Simulation summary

formula; case; method; remark; E(0/-1) − EV, with EV of amorphous SiO2 [eV]; separation between the amorphous SiO2 conduction-band edge and the 0/-1 trap level, EC − Et [eV]
near-interface V_Si at SiO2/4H-SiC(11-20); on the 4H-SiC side, 5.3 Å from interface 1, site with 4 C nearest neighbors; HSE06; "one site in one model; a metastable level; the defect moves or rebonds away from this site; this method missed its lab check"; 4.36; 3.11